{"formula": "BaScCuSe3", "sg": "Cmcm", "case": "-1.5% uniaxial strain along [100]", "xc": "r²SCAN", "largest Sc–ligand distance in the first coordination shell [Å]": 2.756, "average transverse strain [%]": 0.367}